A self-supporting film (orientation (001), thickness 2.95 nm) of niobium arsenide in I41md, no. 109 (20 atomic layers, unlike faces with the top one Nb-terminated, with 8.3 F atoms/nm² adsorbed in an ordered layer on the top face) was studied in RPBE on rescaled r2SCAN geometries (remark: not checked against measurements), where its E_ads per F atom (vs. ½ F2, negative = exothermic, ZPE excluded) equals -4.22 eV.